Simulation summary

harmonic transition-state theory on rev-vdW-DF2 gives the step Ir(cyclo-CCH<sub>2</sub>CH<sub>2</sub>CHCHCH<sub>2</sub>CH<sub>2</sub>CH)(EtCp)* → Ir(EtCp)* + cyclo-CCH<sub>2</sub>CH<sub>2</sub>CHCHCH<sub>2</sub>CH<sub>2</sub>CH* on Ir(100) (remark: this method missed its lab check on barriers; an adsorbate's ring lies on the surface, and has nearly left its metal; the saddle has no imaginary mode on a rigid slab; the barrier may be too low, as DFT didn't follow the whole path) a log10 k<sub>fwd</sub> (s⁻¹) at 200 °C of 2.0, a log10 k<sub>fwd</sub> (s⁻¹) at 300 °C of 3.8 and a log10 k<sub>fwd</sub> (s⁻¹) at 400 °C of 5.2.
PBEsol on r²SCAN geometries predicts that Zr on Mo's site in MoSi2 (space group I4/mmm) (remark: not checked against measurements; may not be converged with the cell's size) has a dissolution energy of Zr with elemental bulk Zr and Mo as reference states of 1.05 eV.
r²SCAN on HSE06 geometries gives interstitial Ni (Ni<sub>i</sub>) in sapphire (Al<sub>2</sub>O<sub>3</sub>) (charge +1, spin 1/2, about Ci symmetry, nucleus: Ni with 6 O at 2.01 to 2.13 Å and 2 Al at 2.18 Å, part of the defect and with the most spin) (remark: transition-metal guests' couplings missed their lab check; much of the isotropic part may be the PAW potential's error; the orbital term is left out, and may be large) an isotropic component of the nickel-61 hyperfine tensor of 78.8 MHz.
r²SCAN with a full core hole predicts that an O atom (neighbours Zn at 1.87 Å (which has 3 O), Zn at 2.02 Å (4 O), Zn at 2.08 Å (4 O), In at 2.26 Å (5 O); 1.49 Å from the defect) at an O vacancy (charge +2; the missing O was bonded to 1 In and 3 Zn; nearest metals Zn at 2.1 Å, Zn at 2.1 Å, In at 2.5 Å, Zn at 2.8 Å and In at 3.3 Å) in In-Zn-O in the amorphous phase (In:Zn at. ratio 1:3) (1 eV smearing, energy calibration from the experimental ZnO peak position) (remark: such values missed their lab check; a learned potential made the glass) has an O K-edge absorption onset at a cross section of 0.25 Mb of 532.10 eV, an O K-edge absorption centroid position in the 528–548 eV window of 538.47 eV, an oxygen K-edge absorption peak energy (1st of 4 peaks) of 533.7 eV, a hν at the 2nd of 4 O K-edge absorption maxima of 536.3 eV, an O K-edge absorption peak energy (3rd of 4 peaks) of 540.5 eV and an O K-edge NEXAFS peak position (4th of 4) of 544.2 eV.
HSE06 on r²SCAN geometries gives an O atom (bonded to 4 Zn; 3.67 Å from the defect) at interstitial H (charge -1; as a hydroxyl; nearest metals Zn at 2.4 Å, Zn at 2.6 Å, Zn at 2.7 Å, Zn at 2.9 Å and Zn at 3.0 Å) in In-Zn-O in the amorphous phase (In:Zn at. ratio 1:5) (remark: such values missed their lab check; a learned potential made the glass; it may ionize in a larger cell; metals trap two of the electrons, and in HSE06 such forms are almost never as stable as charge +1) a ¹⁷O QCC (C_Q) of -3.46 MHz.
r2SCAN predicts that polar orthorhombic (Pca21) Hf<sub>0.25</sub>Zr<sub>0.75</sub>O<sub>2</sub> with Ba on 6.25% of the cation sites and compensating vacancies on 3.12% of the O sites (σ = 0, Zr<sub>23</sub>Hf<sub>7</sub>Ba<sub>2</sub>O<sub>62</sub> SQS (one configuration), lowest path found for P reversal of 32 f.u., no constraint on the path) (remark: not checked against measurements) has a polarization reversal barrier of 27.4 meV per formula unit.
r²SCAN+rVV10 gives polar orthorhombic (Pca21) ZrO2 with N on 3.12% of the anion sites and compensating vacancies on 1.56% of the O sites ((111) film at 0% biaxial strain, Zr32O61N2 cell, uniform polarization reversal with oxygen crossing the cation planes, through Pbcm) (remark: not checked against measurements) a polarization reversal barrier of 147.4 meV per formula unit, a ΔE(reversed − initial), same dopant site occupancy of 18.8 meV per formula unit, a half the switched polarization along c of 66.5 μC/cm² and an out-of-plane spontaneous polarization of 38.8 μC/cm².
r²SCAN+rVV10//rev-vdW-DF2 gives the surface step Zn(C<sub>2</sub>H<sub>5</sub>)(dmap)* → Zn(C<sub>2</sub>H<sub>5</sub>)* + dmap* on the Ni(111) surface (dmap: 1-dimethylamino-2-propoxide) (remark: this method puts whole depositions too far uphill) a reaction energy relative to isolated adsorbed species, without coadsorbate interactions of -0.39 eV.
PBEsol predicts that a 3-atom Sn cluster on H-terminated Ru(0001), H in fcc sites at full monolayer coverage (most favorable adsorption geometry found, cluster unreacted with the surface) (remark: the same calculation in r2SCAN+rVV10 missed its lab check; the program warned about an electronic state; a cluster reacted with the surface in this method) has an average binding energy per atom of the supported cluster, free-atom reference (positive = bound) of 3.85 eV.
r²SCAN + T-matrix gives Au at the C position (AuC) in beta-CSi (charge state +3) (remark: not checked against measurements; the defect's scattering is probably a little low; a charged defect's resonance can depend on the cell's size) a lowest resonant phonon-scattering frequency, sharp or broad, from the scattering phase shifts of 2.4 THz.
HSE06 gives a near-interface O vacancy complexed with 2 H atoms at a-Al<sub>2</sub>O<sub>3</sub>/β-Ga<sub>2</sub>O<sub>3</sub>(-201) (interface 1, 3.3 Å deep in β-Ga<sub>2</sub>O<sub>3</sub>) (remark: one site in one model; the passivant doesn't stay bonded at the defect) an integrated spin density in charge state +4 of 0.00 μB.
rev-vdW-DF2//r²SCAN+rVV10 predicts that the reaction OH* + H* → H2O(g) (recombinative desorption) at two neighbouring top atoms (In-OH and In-H) on H/InN(0001), with the reaction site excluded from the H coverage (H on 3 of every 4 surface atoms, 1.30 nm² slab cell) (remark: r2SCAN+rVV10 missed its lab check on barriers; the surface rearranged as it relaxed) has an activation energy of 1.03 eV and an overall energy barrier including desorption (largest rise from any state to a later one) of 1.03 eV.
r²SCAN with HSE06 band edges predicts that Nb at the Pb position (NbPb) in orthorhombic perovskite O<sub>3</sub>PbZr (space group Pbam, orthorhombic) (4h site with 8 bonds to O averaging 2.73 Å, at the point in the growth window where the defect forms most readily, element-referenced μ(Nb) = -4.46 eV and μ(Pb) = 0 eV) (remark: not checked against measurements) has a formation energy at the VBM for charge state +3 of -3.98 eV, a formation energy at the VBM for charge state +2 of -1.11 eV, a formation energy at the VBM for charge state +1 of 1.71 eV, a formation energy at the VBM for charge state 0 of 5.41 eV, a formation energy at the VBM for charge state -1 of 8.78 eV and a formation energy at the VBM for charge state -2 of 12.53 eV.
RPBE on r²SCAN geometries predicts that Sn diffusing by the vacancy mechanism in cubic CZr (space group Fm-3m, cubic) (at a Zr lattice site with a paired Zr vacancy, rich limits bounded by the pure elements or by spontaneously forming vacancies, no competing compounds included) (remark: the same calculation in r2SCAN missed its lab check; a lower path may be missing; diffusion in real samples may be far faster) has a Q with thermal equilibrium vacancies (Zr-rich limit) of 9.57 eV and a Q with thermal equilibrium vacancies (C-rich limit) of 8.69 eV.
r2SCAN predicts that the Li–B complex (LiGa–BGa) in GaN (total magnetic moment 1 μB for q = +1 and 0 μB for q = 0, metastable configuration at q = 0) (remark: the same atoms are lower as another defect; the spin is unsure; this method missed its lab check) has a charge-state transition level (+/0) referenced to the VBM of 0.92 eV and a charge-state transition level (+/0) under the CBM of 1.45 eV.
r2SCAN predicts that a Ga atom (bonded to 4 O; to 5 O without the defect; 3.90 Å from the defect) at an O vacancy (charge 0; the missing O was bonded to 2 Ga and 1 Zn; nearest metals Ga at 1.5 Å, Ga at 1.7 Å, Ga at 3.5 Å, Ga at 3.6 Å and Zn at 3.6 Å) in Ga-Zn-O in the amorphous phase (Ga:Zn at. ratio 1:1) (remark: not checked against measurements; a learned potential made the glass; includes a lasting rearrangement of the glass; with the core hole its sign may differ) has an initial-state ΔBE(Ga 1s) vs. the Ga mean in the defect-free film of 0.18 eV and a Ga 1s binding energy shift in the initial-state approximation, relative to the same atom without the defect of 0.17 eV.
rev-vdW-DF2 gives the MnP-type RhSi(011) slab in which one Rh atom 0.8 Å below the Si-terminated surface is replaced by Sc (unit cell with b < a < c, Sc leaves the site during geometry optimization) a Sc height above the topmost atoms of the clean surface of 0.40 angstrom, an off-site displacement of Sc of 1.24 angstrom, a Sc–Si NN distance of 2.65 angstrom, a Sc–Rh NN distance of 2.67 angstrom, a Bader charge on Sc of 1.41 e and a maximum host-atom displacement Δr<sub>max</sub> of 0.23 angstrom.
r²SCAN-D4/SMD//B3LYP-D4 predicts that wet-etch cleavage of the Si-C bond of Si(OH)<sub>3</sub>-CF<sub>3</sub> by OH⁻ in water (cluster stand-in for an as-deposited or plasma-exposed low-k film) (extra explicit waters: 3, etchant: 1 M, mechanism: associative) (remark: this method missed its lab check) has a G(reactant complex) − G(separated reactants) at 25 °C of -38.4 kJ mol⁻¹, a ΔG<sub>TS1</sub> referenced to the separate reactants (Si–O bond making and H transfer, T = 25 °C) of 9.5 kJ mol⁻¹, a Gibbs energy of the addition intermediate at 25 °C measured from the isolated reactants of -36.8 kJ mol⁻¹, a Gibbs energy at 25 °C of the second transition state, where the Si–C bond is cleaved and hydrogen is transferred, referenced to infinitely separated reactants of 7.0 kJ mol⁻¹ and a product-complex free energy at 25 °C, referenced to the free reactants of -129.3 kJ mol⁻¹.
PBE0-D3(BJ)//ωB97X-D3(BJ) gives the reaction of WBr5 with N2H4 to form W(NH2NH)Br4 and HBr in the gas phase (remark: the same calculation in ωB97M-V missed its lab check on transition metals' reaction enthalpies; strong spin-orbit coupling is left out) a Δ<sub>r</sub>H(298 K) of -45.2 kJ mol⁻¹.
HSE06 on r²SCAN+rVV10 geometries gives tetragonal (P42/nmc) HfO<sub>2</sub>:N,H with anion-site concentrations of 1.56% N and 1.56% H (fully relaxed Hf<sub>32</sub>O<sub>62</sub>NH supercell) (remark: not checked against measurements) a calculated VBM–CBM gap (counting any defect levels) of 5.5 eV.
r2SCAN gives mode I cleavage on (110) in cubic CoSi (space group P2<sub>1</sub>3, cubic) (B20-type structure, d = 0.39 Å across the cleaved interlayer, both faces ending in Si) (remark: not checked against measurements; r2SCAN probably overstates the clean faces' magnetism) a relaxed W<sub>sep</sub> (1×1 cell, total for the two surfaces) of 4.15 J/m², an unrelaxed cleavage energy (total for both faces) of 4.35 J/m², a σ<sub>max</sub> of the rigid traction–separation curve of 39.0 GPa, an opening δ at σ<sub>max</sub> of 0.52 angstrom and an unrelaxed cleavage energy per broken bond of 0.33 eV.
DD-RSH-CAM predicts that interstitial Co in InAl3As4 (space group P-43m) (an ordered alloy) (remark: a lower state may be missing; this method missed its lab check on levels) has a 0–0 transition energy for electron capture starting from charge state +2 of 1.28 eV, a d<sub>FC</sub> (electron capture, initial charge state +2) of 0.44 eV, a PL band maximum ħω_max for radiative capture of a CBM electron in charge state +2 of 0.85 eV and a full width at half maximum of the emission band at 300 K for electron capture at charge +2 of 0.36 eV.
BEEF-vdW on rev-vdW-DF2 geometries predicts that an ordered monolayer of the carboxylic acid C11H5F17O2 (R-COOH → RCOO* + H*, R = 1H,1H,2H,2H-perfluorodecyl, H* on a surface anion) on bare (100)-oriented MgO surface (remark: this kind of calculation missed its lab check) has a grafting density giving the lowest per-molecule energy (of 2.84, 3.25 and 3.79) of 3.25 molecules/nm².
HSE06 on r²SCAN geometries gives an O atom (neighbours Ga at 1.80 Å (which has 4 O), Zn at 1.96 Å (4 O), Zn at 1.99 Å (5 O); 3.98 Å from the defect) at an O vacancy holding one H (charge -1; as H on metal; the missing O was bonded to 2 In and 2 Zn; nearest metals In at 1.7 Å, Zn at 1.9 Å, In at 2.1 Å, Zn at 2.4 Å and Ga at 3.4 Å) in melt-quenched amorphous InGaZnO<sub>4</sub> (quench rate 3 K/ps) (remark: such values missed their lab check; a learned potential made the glass; it may ionize in a larger cell; metals trap two of the electrons, and in HSE06 such forms are almost never as stable as charge +1) a ¹⁷O QCC (C_Q) of -4.81 MHz and a η (EFG) of 0.87.
ωB97X-D3(BJ) predicts that the reactant complex of the gas-phase ligand exchange Sn(N(CH3)2)4 + Zn(C2H5)2 → Sn(N(CH3)2)3(C2H5) + Zn(N(CH3)2)(C2H5) (singlet) has a Zn-N internuclear distance for the bond formed in going from reactants to products of 2.35 angstrom and a Zn-N MBO (bond formed on reaction) of 0.16.
r2SCAN predicts that Lu-doped InGaZnO<sub>4</sub> (R3m, 11.1% of Zn sites substituted, 1.4×10²¹ cm⁻³) (crystal with separate Ga and Zn layers, neutral dopants in a periodic supercell, undoped r2SCAN lattice parameters, without SOC) (remark: the same calculation in HSE06 missed its lab check) has a conductivity effective mass along c (pristine host, rigid-band model, same electron density) of 0.519 m_0 and a m*<sub>opt</sub> ⊥ c (undoped host, rigid bands, same n) of 0.444 m_0.
r²SCAN ΔSCF on r²SCAN+rVV10 geometries gives an Al atom (bonded to 3 C, and to O of the surface) of intact adsorbed AlMe3 on hydroxylated anatase TiO<sub>2</sub>(001) surface (4.7 terminal OH/nm²) (adsorbed at a surface density of 0.78 × 10¹⁴ per cm²) (remark: not checked against measurements; the real surface's full reconstruction is left out; at best metastable, as a reacted form is lower) an Al 2p3/2 binding energy shift relative to Al bonded to 3 C in gas-phase trimethylaluminum of -1.96 eV, an initial-state effect on the Al 2p3/2 CLBE shift, referenced to Al bonded to 3 C in AlMe3 vapor of -0.62 eV and a core-hole screening contribution to the Al 2p3/2 BE shift, referenced to Al bonded to 3 C in gaseous Al(CH3)3 of -1.34 eV.
LAK ΔSCF on r²SCAN geometries gives a Ti atom (bonded to 5 N at 2.06 to 2.15 Å and 1 O at 2.15 Å; bonded to the added O; 2.2 Å into the electrode from the electrode's outer plane) at interstitial O (2.3 Å into the electrode from the electrode's outer plane) in a stack of amorphous ZrO<sub>2</sub> sandwiched between TiN(001) electrodes with 5.2 additional O atoms/nm² (remark: atoms' shifts narrowly missed their lab check; one small model of the interface; includes a wider rearrangement of the stack; atoms move off their sites) a Ti 2p chemical shift relative to the same atom in the absence of the defect of 0.05 eV.
RPBE//r²SCAN+rVV10 predicts that the reaction Si-H* + Sn(NMe2)4 → Si-Sn(NMe2)3* + HNMe2 (ligand exchange on a hydrogen-ended surface) on Si0.5Ge0.5(100)-(2×1), with one H on each dimer atom (1.22 nm² cell) (remark: not checked against measurements; includes a rearrangement after desorption; one random arrangement of the alloy; the saddle may be that of another motion) has an overall energy barrier including desorption (largest rise from any state to a later one) of 1.02 eV.
HSE06 on r²SCAN geometries predicts that an O atom (bonded to 2 In and 2 Zn; 2.51 Å from the defect) at interstitial H (charge +1; as a hydroxyl; nearest metals Zn at 2.3 Å, Zn at 2.5 Å, In at 2.7 Å, In at 2.7 Å and In at 2.7 Å) in In-Zn-O in the amorphous phase (In:Zn at. ratio 1:2) (remark: such values missed their lab check; a learned potential made the glass) has a ¹⁷O QCC (C_Q) of -2.65 MHz.
PBE0-D3(BJ)/SMD//B3LYP-D4 predicts that HF attack on SiF<sub>3</sub>-CH<sub>2</sub>CH<sub>2</sub>SiH<sub>3</sub> (a cluster representing SiC or SiCO) in water leading to Si–C cleavage (extra explicit waters: 3, etchant: 1 M, mechanism: associative) (remark: this method missed its lab check) has an effective activation Gibbs energy at 25 °C (maximum rise above the lowest preceding minimum, reactants included) of 133.9 kJ mol⁻¹ and a log10 k (Eyring, per bond, k in s⁻¹, 25 °C, 1 M etchant) of -10.7.
B2GP-PLYP-D3(BJ)//ωB97X-D3(BJ) gives gaseous ScCp2(SH) (name: bis(cyclopentadienyl)(sulfanyl)scandium) (remark: not checked against measurements) an IE_v of 8.44 eV, an adiabatic IE of 7.79 eV, a VEA of 0.20 eV, an adiabatic electron affinity of 0.44 eV and a vertical detachment energy (VDE) of the anion of 0.45 eV.